Simulation summary

formula	space group	functional	density of states N(E) averaged over approximately EF ± 0.4 eV [states/eV per atom]
ScTiNi	Pnma	GGA-PBEsol	0.862